First-principles data

At the PBEsol on HSE06 geometries level, Lu on Hf's site next to Sn on Hf's site in monoclinic HfO2 in P21/c (charge 0, spin 1/2, about C1 symmetry, nucleus: Lu with 7 O at 2.13 to 2.39 Å, part of the defect, 4.5 Å from the atom with the most spin) shows a net spin within the atom's Voronoi cell of 0.018 electrons. At the r²SCAN on HSE06 geometries level, a C(Si)-P(Si) pair in 4H-silicon carbide (4H polytype, charge 0, spin 1/2, on the quasi-cubic site of Si and the quasi-cubic site of Si, about C1 symmetry, nucleus: C with 3 C at 1.56 to 1.57 Å, part of the defect and with the most spin) (remark: this charge is never the stable one) shows a net spin within the atom's Voronoi cell of 0.572 electrons.